Task: estimate the PET-MAD-S 1.6 (machine-learned potential) result for the (100) surface of MgCuSe2 (space group Pmn21) (8.0 Å film).
Answer: E$_{surf}$ 0.4 J/m²

Task: estimate the r2SCAN meta-GGA result for the (010) surface of Sn$_{3}$SiGe$_{2}$C$_{6}$ (space group Cm) (15.3 Å film) (remark: doubtful: it includes the strain energy of another functional's geometry).
Answer: E$_{surf}$ 2.0 J/m²